{"compound": "wurtzite GaN", "system": "H in an interstitial position neighboring F in an interstitial position, overall spin moment 0 μB when the defect charge is +2, 1 μB when it is +1", "method": "HISS", "remark": "the same atoms are lower as another defect; a lower electronic state was found; it has rearranged away from the named sites; such values missed their lab check", "relaxation energy in charge state +2, from the equilibrium geometry of charge state +1 [eV]": 3.20}
{"compound": "diamond cubic Si", "space_group": "No. 227", "system": "Cr in an interstitial position neighboring substitutional Au, overall spin moment 2 μB when the defect charge is +1, 3 μB when it is 0", "method": "HSE06", "remark": "may be a broken-symmetry spin state; such values missed their lab check", "relaxation energy in charge state +1, from the equilibrium geometry of charge state 0 [eV]": 0.08, "S (q = +1, from the q = 0 geometry)": 2.8, "effective phonon energy at charge +1, +1/0 configuration coordinate [meV]": 28, "relaxation energy in charge state 0, from the equilibrium geometry of charge state +1 [eV]": 0.08, "S (q = 0, from the q = +1 geometry)": 2.9, "effective phonon energy at charge 0, +1/0 configuration coordinate [meV]": 28}
{"compound": "theta-Al₂O₃", "space_group": "No. 12", "system": "substitutional N on the O site, on O bonded to 3 Al at 1.79 Å on average, magnetization 1 μB per cell at charge 0 and 0 μB per cell at charge -1, not the lowest-energy form at charge -1", "method": "r2SCAN", "remark": "such values missed their lab check", "relaxation energy in charge state 0, from the equilibrium geometry of charge state -1 [eV]": 1.24, "S (q = 0, from the q = -1 geometry)": 17, "effective phonon energy at charge 0, 0/-1 configuration coordinate [meV]": 64, "relaxation energy in charge state -1, from the equilibrium geometry of charge state 0 [eV]": 1.29, "S (q = -1, from the q = 0 geometry)": 17, "effective phonon energy at charge -1, 0/-1 configuration coordinate [meV]": 68}